First-principles data

According to optB88-vdW//rev-vdW-DF2, cyclo[C(CHCH3)CHCHCHCH] on Ir(111) at a preadsorbed N coverage of 3.9 nm⁻² (A = 1.03 nm²) (remark: the same calculation in rev-vdW-DF2 missed its lab check on clean surfaces) has an adsorption energy (negative if bound) of -2.94 eV and a change in adsorption energy from the clean surface (positive if weaker) of 0.54 eV. At the rev-vdW-DF2 level, adsorbed Al(CH3)2Cl on the mixed Al/Ni-terminated (110) surface of NiAl with an ethylcyclopentadienyl (EtCp) precoverage of 3.0 per nm² (A = 1.64 nm²) (remark: this method missed its lab check on clean surfaces; it may split as it lands) shows an adsorption energy (negative if bound) of -0.99 eV. According to RPBE-D3//r2SCAN+rVV10, BF3 adsorbed on bare monoclinic HfO2(001) (coverage 0.95 per nm², intact) (remark: not checked against measurements; partly dissociated, with a bond stretched by over 18%; the surface is metastable, as it has a lower form; at best metastable, as a reacted form is lower in r2SCAN+rVV10; a bond of the surface opens) has an adsorption energy (negative if bound) of -2.16 eV. At the r2SCAN+rVV10//rev-vdW-DF2 level, Ru(Me-amd)2(CO)2 adsorbed on Al/Ru-terminated RuAl(110) (Me-amd: N,N'-dimethylacetamidinate) (remark: the same calculation in rev-vdW-DF2 missed its lab check; some starts fell apart, so it may be short-lived; the slab's lower magnetic state isn't used) shows an adsorption energy (negative if bound) of -4.88 eV and a formation energy (against Ru(s), CH4(g), NH3(g), H2O(g) and H2(g)) of 10.04 eV. At the rev-vdW-DF2//r2SCAN+rVV10 level, hexafluoroacetylacetone (enol) adsorbed on bare β-Si3N4(0001) (molecular adsorption, coverage 0.67 nm⁻²) (remark: not checked against measurements; the surface is metastable, as it has a lower form; at best metastable, as a reacted form is lower in r2SCAN+rVV10) shows an adsorption energy (negative if bound) of -5.33 eV. At the ωB97M-V//r2SCAN+rVV10 level, dicobalt hexacarbonyl tert-butylacetylene adsorbed on GaN(0001), with OH on three in four of the top Ga atoms and H2O on the rest (molecular adsorption, coverage 0.95 nm⁻²) (remark: not checked against measurements; the slab has an unscreened polarization field; the surface is metastable, as it has a lower form) shows an adsorption energy (negative if bound) of -0.99 eV. According to r2SCAN+rVV10, N2H4(ads) on clean Cu(100) (molecular adsorption, coverage 0.99 nm⁻²) (remark: this method missed its lab check) has an adsorption energy (negative if bound) of -1.23 eV. At the r2SCAN+rVV10//rev-vdW-DF2 level, CH3 adsorbed on Si-terminated IrSi(011) (axes b < a < c) precovered with 8.9 CH3 per nm² (1.57 nm² cell) (remark: the same calculation in rev-vdW-DF2 missed its lab check on clean surfaces; the layer has a lower arrangement that the search missed) shows an adsorption energy (negative if bound) of -1.42 eV and a change in adsorption energy from the clean surface (positive if weaker) of 1.29 eV. According to RPBE//rev-vdW-DF2, MoBr4 adsorbed on Si-terminated Mo3Si(110) with 17.7 × 10¹⁴ atoms/cm² of predeposited Si (A = 1.35 nm²) (remark: the same calculation in rev-vdW-DF2 missed its lab check on clean surfaces; the surface itself rearranges; the search may have missed a lower arrangement of the layer) has an adsorption energy (negative if bound) of -1.01 eV. According to RPBE-D3//r2SCAN+rVV10, N2 on hydroxylated bixbyite In2O3(111) with 3.4 bridging OH per nm² (molecular adsorption, coverage 0.56 nm⁻²) (remark: not checked against measurements) has an adsorption energy (negative if bound) of -0.13 eV. According to r2SCAN+rVV10//rev-vdW-DF2, Ru(Me-amd)2(CO)2 adsorbed on Ru(10-15) precovered with 23.6 B per nm² (1.69 nm² cell, Me-amd: N,N'-dimethylacetamidinate) (remark: the same calculation in rev-vdW-DF2 missed its lab check on clean surfaces; the search may have missed a lower arrangement of the layer) has an adsorption energy (negative if bound) of -3.63 eV. According to optB88-vdW//rev-vdW-DF2, CH3 adsorbed on Mo(321) precovered with 1.8 acac per nm² (1.67 nm² cell, acac: acetylacetonate) (remark: the same calculation in rev-vdW-DF2 missed its lab check on clean surfaces; the layer has a lower arrangement that the search missed) has an adsorption energy (negative if bound) of -2.75 eV. At the RPBE//rev-vdW-DF2 level, Si3H8 on acac-precovered (3.4 nm⁻²) Si-terminated CoSi2(111) (1.49 nm² cell, acac: acetylacetonate) (remark: the same calculation in rev-vdW-DF2 missed its lab check on clean surfaces; the layer has a lower arrangement that the search missed) shows an adsorption energy (negative if bound) of 0.22 eV. According to r2SCAN+rVV10//rev-vdW-DF2, Ni(EtCp)2 adsorbed on Ni/Si-terminated NiSi(111) precovered with 3.9 I per nm² (A = 1.54 nm²) (remark: the same calculation in rev-vdW-DF2 missed its lab check on clean surfaces) has an adsorption energy (negative if bound) of -1.62 eV and a change in adsorption energy from the clean surface (positive if weaker) of 0.41 eV. According to rev-vdW-DF2//r2SCAN+rVV10, HBr adsorbed on Ge(111), with one H on each top Ge atom (coverage 0.80 per nm², intact) (remark: not checked against measurements) has an adsorption energy (negative if bound) of -0.15 eV. At the rev-vdW-DF2//r2SCAN+rVV10 level, ethanol on bare GaSb(110) (molecular adsorption, coverage 0.63 nm⁻²) (remark: the same calculation in r2SCAN+rVV10 missed its lab check) shows an adsorption energy (negative if bound) of -0.80 eV. According to RPBE//rev-vdW-DF2, cyclo[CH2CH2CH2CH2CH2] adsorbed on Si/Ti-terminated C54-TiSi2(131) (axes a < b < c) (remark: the same calculation in rev-vdW-DF2 missed its lab check) has an adsorption energy (negative if bound) of 0.10 eV and a formation energy (against CH4(g) and H2(g)) of 4.21 eV. At the RPBE-D3//r2SCAN+rVV10 level, CF4 adsorption on fluorinated bixbyite Y2O3(111), bridging F coverage 3.1 nm⁻² (molecular adsorption, coverage 0.52 nm⁻²) (remark: not checked against measurements) shows an adsorption energy (negative if bound) of -0.18 eV. At the RPBE//rev-vdW-DF2 level, Si3H8 adsorbed on Ru/Si-terminated CsCl-type RuSi(110) precovered with 3.1 PF3 per nm² (A = 0.97 nm²) (remark: the same calculation in rev-vdW-DF2 missed its lab check on clean surfaces; an adsorbate has partly split; it may split as it lands) shows an adsorption energy (negative if bound) of -0.30 eV and a change in adsorption energy from the clean surface (positive if weaker) of 2.05 eV. At the RPBE-D3//r2SCAN+rVV10 level, Zr(NMe2)4 adsorbed on a free monolayer of WS2 (molecular adsorption, coverage 0.72 nm⁻²) (remark: not checked against measurements) shows an adsorption energy (negative if bound) of -0.86 eV. At the HSE06-D3//r2SCAN+rVV10 level, PH3 on AlN(0001) with F:top-Al = 3:4 (molecular adsorption, coverage 1.00 nm⁻²) (remark: not checked against measurements; the slab has an unscreened polarization field; a bond of the surface opens) shows an adsorption energy (negative if bound) of -2.00 eV. According to r2SCAN+rVV10, O2(ads) on clean Au(111) (molecular adsorption, coverage 0.86 nm⁻²) (remark: this method missed its lab check; the real surface's reconstruction is left out) has an adsorption energy (negative if bound) of -0.16 eV. According to r2SCAN+rVV10, TaCl5 on bare, buckled-dimer Si0.5Ge0.5(100) with p(2×2) periodicity (molecular adsorption, coverage 0.82 nm⁻²) (remark: this method missed its lab check; partly dissociated, with a bond stretched by over 18%; one random arrangement of the alloy) has an adsorption energy (negative if bound) of -2.01 eV. According to r2SCAN+rVV10//rev-vdW-DF2, NH-precovered Rh(211) (9.4 NH per nm²) with adsorbed NH3 (A = 1.07 nm²) (remark: the same calculation in rev-vdW-DF2 missed its lab check on clean surfaces; the slab's lower magnetic state isn't used) has an adsorption energy (negative if bound) of -0.56 eV.